Simulation summary

| Crystal | Space group | Case | Method | Remark | Result |
|---|---|---|---|---|---|
| ZrPt2S2Se4 | P3m1 | As substituting for S (next to 3 Pt), 25% As | r2SCAN+D3(BJ) | - | lattice constant a 3.708 Å; lattice constant c 16.36 Å; mean distance from the doped site to its 3 nearest neighbours 2.453 Å; change in volume per atom 0.227 % |
| monoclinic CuAgAu2Ga4O8 | C2/m, no. 12 | - | DFT-PBEsol | - | hole mass (harmonic mean over directions) 0.370 m_e; shear modulus (Hill average) 59.44 GPa; Young's modulus (Hill average) 159.3 GPa; highest zone-centre vibration of the computed cell 679.5 cm⁻¹; energy of mixing from AgAu3Ga4O8 and Cu3AgGa4O8 in the R-3m structure 1.149 meV/atom; Poisson's ratio (Hill average) 0.340 |
| U3O8 | P-31m | - | AM05+U | - | largest spin moment on one atom 1.260 μB |
| cubic ZrRuIrAl | F-43m, no. 216 | - | DFT (r2SCAN) | - | calculated smallest direct gap 0.312 eV |
| Mo5CuAl2 | P-4m2 | - | hybrid DFT (HSE06) | - | density of states within about 0.4 eV of the Fermi level 0.431 states/eV per atom |
| Y4PtIn3 | - | thin film exposing the (110) face, ca. 10 Å thick, in the ordered crystal's own setting, outermost Y sites occupied by La | DFT-PBEsol | - | work function 2.85 eV |
| W2SeTe3 | - | Cl-on-Te substitution (site 1 of 3) in a sheet, substitution level 1/18 | hybrid DFT (HSE06) | - | calculated widest gap near the Fermi level 1.268 eV; calculated gap between filled and empty levels 0.000 eV |
| VCu2 | I4/mmm | (001) surface, 11.3 Å film | AM05 | doubtful: it includes the strain energy of another functional's geometry | surface energy 2.24 J/m2 |
| Fe4Pd4Ni5 | - | thin film exposing the (100) face, ca. 9 Å thick, in the ordered crystal's own setting, outermost Fe sites occupied by Pt | HISS | - | net moment 1.21 μB/atom |
| monoclinic Sc6GeS5 | C2/m, no. 12 | P-on-S substitution (site 3 of 3), substitution level 1/20 | DFT (r2SCAN) | - | density of states within about 0.4 eV of the Fermi level 0.430 states/eV per atom |
| monoclinic InAlTe3 | Cc, no. 9 | Cd-on-Al substitution, substitution level 1/6 | RS-DDH | - | calculated widest gap near the Fermi level 0.931 eV; net spin moment of the cell 1 μB; largest spin moment on one atom 0.271 μB |
| hexagonal ZrCoC | P-62m, no. 189 | - | HSE12s | - | calculated band gap 0.00 eV |
| orthorhombic Cd4S3Se | Pmmm, no. 47 | - | DFT (r2SCAN) | - | volume 21.0 Å³/atom |
| rhombohedral CsRbO | R3m, no. 160 | (11-20) facet, 4.1 Å thick film | DFT (r2SCAN) | - | surface energy 0.21 J/m2 |
| Cd2BiSbO6 | R3 | - | DFT (LDA) | - | mean electron mass 1.01 m_e |
| monoclinic Y2OBr2 | C2/m, no. 12 | 2D form, 2 monolayers | r2SCAN+D3(BJ) | - | mean distance to the nearest neighbour 2.487 Å; height between the outermost atoms 16.62 Å; mean spacing of the layers 9.864 Å |
| trigonal InGa2N2As | P3m1, no. 156 | Pb-on-In substitution (site 2 of 2), substitution level 1/8 | DFT-PBEsol | doubtful | substitution energy 1.76 eV |
| monoclinic Cd3S2O | Cc, no. 9 | - | MACE-MPA-0 (machine-learned potential) | - | shear modulus (Hill average) 17.83 GPa; Young's modulus (Hill average) 48.82 GPa; highest zone-centre vibration of the computed cell 391.6 cm⁻¹; energy of mixing from CdO and CdS in the P63mc structure 27.47 meV/atom; Poisson's ratio (Hill average) 0.369; longitudinal speed of sound in a polycrystal 4.099 km/s |
| tetragonal Fe3Co2Pt7Ni2 | P4/mmm, no. 123 | - | hybrid DFT (HSE06) | - | density of states within about 0.4 eV of the Fermi level 0.406 states/eV per atom; spin polarisation near the Fermi level -49.07 %; largest spin moment on one atom 3.552 μB |
| tetragonal HfSnO4 | I41/amd, no. 141 | - | MACE-MPA-0+D3(BJ) (machine-learned potential) | - | energy of formation -2.57 eV/atom |
| monoclinic ScInGa2Al3N7 | Cm, no. 8 | - | MS0 | doubtful: it includes the strain energy of another functional's geometry | energy of formation -1.00 eV/atom |
| triclinic Mo2CoAl9 | P1, no. 1 | neutral Al vacancy defect (site 2 of 5), 36-atom supercell, elemental reference states | PET-OMat-S (machine-learned potential) | - | defect formation energy 1.67 eV |
| triclinic CdHgZn2Se4 | P1, no. 1 | neutral Cd antisite on the Hg site, 32-atom supercell | HISS | - | calculated widest gap near the Fermi level 1.707 eV; calculated gap between filled and empty levels 1.707 eV |
| CaAgF3 | R3c | - | EV93 | - | calculated smallest direct gap 3.044 eV |
| rhombohedral Ga3Al4P7 | R3, no. 146 | neutral Al vacancy defect (site 1 of 2), 28-atom supercell | SCAN+rVV10 | - | net spin moment of the cell 3 μB; largest spin moment on one atom 0.291 μB |
| triclinic NbMo3Se7Te | P1, no. 1 | W-on-Mo substitution (next to 5 Se and 1 Te), substitution level 1/6 | r2SCAN+D3(BJ) | - | lattice constant a 3.375 Å; lattice constant b 5.841 Å; lattice constant c 13.46 Å; mean distance from the doped site to its 6 nearest neighbours 2.563 Å; change in volume per atom 0.039 % |
| Ta5CN4 | P-6m2 | - | DFT-PBEsol | - | density of states within about 0.4 eV of the Fermi level 0.302 states/eV per atom; shear modulus (Hill average) 238.6 GPa; Young's modulus (Hill average) 582.9 GPa; elastic constant C11 646.0 GPa; elastic constant C12 211.7 GPa; elastic constant C13 146.9 GPa |
| monoclinic NaLa2TlSe2S2 | P2/m, no. 10 | - | PET-OMat-S (machine-learned potential) | - | energy of formation -1.63 eV/atom |
| tetragonal Sr2CuGe2O7 | P-421m, no. 113 | (100) facet, 4.1 Å thick film | hybrid DFT (HSE06) | - | surface energy 0.86 J/m2 |
| tetragonal NiAg2Al4 | I4mm, no. 107 | (100) facet, 5.7 Å thick film | hybrid DFT (HSE06) | doubtful: the cells may differ in a second way, such as a distortion that only some of them made, so their differences needn't come from the stated change | density of states within about 0.2 eV of the Fermi level 0.307 states/eV per atom |
| monoclinic Y3Cu4Zn2 | C2/m, no. 12 | (010) facet, 6.4 Å thick film | DFT (r2SCAN) | - | density of states within about 0.2 eV of the Fermi level 0.625 states/eV per atom |
| cubic Sb5Se8 | F-43m, no. 216 | (001) facet, 11.7 Å thick film | TM | doubtful: it includes the strain energy of another functional's geometry | surface energy 0.16 J/m2 |